LuRh3CdIn (P3m1) by DFT-PBE => ρ_calc 11.30 g/cm³, E_compound − E_competing phases -13 meV/atom, crystal binding energy relative to isolated atoms 4.63 eV atom⁻¹, D(E_F) 0.26 per eV per atom
Ti3AlN (Pm-3m) by DFT-r2SCAN => ρ_calc 4.41 g/cm³, E_compound − E_competing phases 55 meV/atom, crystal binding energy relative to isolated atoms 5.52 eV atom⁻¹, D(E_F) 0.78 per eV per atom